First-principles data

Cs₂NiVS₄ (space group C2/c) by r²SCAN+rVV10 → mean electron effective mass 11.00 m_e